{"compound": "Sr2AgCuSe2F2", "space_group": "P-4m2", "method": "r2SCAN shifted to the HSE06 gap", "refractive index at 589 nm (across c)": 2.52, "refractive index at 589 nm (along c)": 2.36}